First-principles data

Crystal, Symmetry, Method, Remark, Formation energy from the elements [eV/atom]
AsSbOS2, P4/nmm, rVV10, -, -0.46
Pb4SSe2Te, No. 160, DFT (r2SCAN), -, -0.63
In6P3BiSb2, No. 156, PET-OMat-S (machine-learned potential), -, -0.08
SnAg2Au, No. 119, DFT (LDA), -, -0.06
CuNiSr2As2, No. 187, DFT (LDA), -, -0.79
ordered LiSe0.75S0.25, No. 156, rev-vdW-DF2, -, -0.95
PbLaCsF6, No. 143, DFT-PBEsol, -, -3.23
Ag3Al2GaS6, P31m, r²SCAN+D3(BJ), doubtful: it includes the strain energy of another functional's geometry, -0.79
InMg2SbN4, No. 31, SevenNet-0 (machine-learned potential), -, -0.32
Pb2InO3F, P4/nmm, hybrid DFT (HSE06), -, -1.40
GaPdBaSi2, No. 107, PET-OMAD-S (machine-learned potential), -, -0.56
Zr2BiNaO6, No. 146, r²SCAN+D3(BJ)-ATM, -, -2.85
VW2N3, R32, MS-PBEl, -, -0.38
Bi2Na3SbTe6, No. 12, DFT (r2SCAN), -, -0.61
L21 AlCo2Nb, -, optB88-vdW, -, -0.45
AlGa2Co3, No. 123, DFT-PBEsol, -, -0.43